Simulation summary

Zn2GeS4 [I-42m, No. 121] by r2SCAN → lattice thermal conductivity in its best direction at 300 K by the Boltzmann equation in r2SCAN 16.80 W/(m K)
CuAlSeS [I2_12_12_1, No. 24] by r2SCAN → lattice thermal conductivity in its best direction at 300 K by the Boltzmann equation in r2SCAN 5.26 W/(m K)